Q: What does GGA-PBE give for NiCoGeSi (space group Pmc21) (biaxially strained by -2.25% in the (100) plane)?
A: The distance from silicon to the furthest atom in its first coordination sphere is 2.756 Å and the strain component in the direction normal to (100) is 3.858 %.

Q: What does r²SCAN give for Pb3Si5 (space group Pmm2) (biaxially strained by -1% in the (001) plane)?
A: The distance from silicon to the furthest atom in its first coordination sphere is 2.662 Å and the strain component in the direction normal to (001) is 1.152 %.

Q: What does GGA-PBEsol give for Ni3CoHf6Si6 (space group Cm) (biaxially strained by +0.75% in the (001) plane)?
A: The distance from silicon to the furthest atom in its first coordination sphere is 2.943 Å and the strain component in the direction normal to (001) is -0.504 %.

Q: What does GGA-PBEsol give for Pt3Zn3Si2 (space group Pmmm)?
A: The distance from silicon to the furthest atom in its first coordination sphere is 2.796 Å.

Q: What does GGA-PBE give for Ni2GeSi (space group P21/m) (-2% uniaxial strain along [010])?
A: The distance from silicon to the furthest atom in its first coordination sphere is 2.403 Å and the mean transverse strain ε_trans is 0.850 %.

Task: estimate the GGA-PBEsol result for GeSi2O6 (space group C2) (under uniaxial strain of +2.4% in the [001] direction).
Answer: distance from silicon to the furthest atom in its first coordination sphere 1.632 Å and mean transverse strain ε_trans -0.446 %

Task: estimate the GGA-PBEsol result for PdTiSi2 (space group Pmc21) (biaxially strained by -1.5% in the (001) plane).
Answer: distance from silicon to the furthest atom in its first coordination sphere 2.856 Å and strain component in the direction normal to (001) 2.131 %

Q: What does GGA-PBE give for ordered Zr0.5Ti0.5Si (space group Pmn21) (biaxially strained by +2.4% in the (001) plane)?
A: The distance from silicon to the furthest atom in its first coordination sphere is 2.966 Å and the strain component in the direction normal to (001) is -1.210 %.

Q: What does GGA-PBE give for Ni3PdGeSi3 (space group Pm) (under uniaxial strain of -2% in the [010] direction)?
A: The distance from silicon to the furthest atom in its first coordination sphere is 2.655 Å and the mean transverse strain ε_trans is 0.891 %.

Task: estimate the GGA-PBEsol result for ordered Sn0.5Si0.5O2 (space group P2) (biaxially strained by +1.6% in the (100) plane).
Answer: distance from silicon to the furthest atom in its first coordination sphere 1.662 Å and strain component in the direction normal to (100) -1.118 %

Task: estimate the GGA-PBE result for SiGe (space group C2/m) (-0.75% biaxial strain in the (100) plane).
Answer: distance from silicon to the furthest atom in its first coordination sphere 2.438 Å and strain component in the direction normal to (100) 0.356 %

Task: estimate the GGA-PBEsol result for PtTi3Si4 (space group Pm) (biaxially strained by +1.6% in the (001) plane).
Answer: distance from silicon to the furthest atom in its first coordination sphere 2.749 Å and strain component in the direction normal to (001) -2.246 %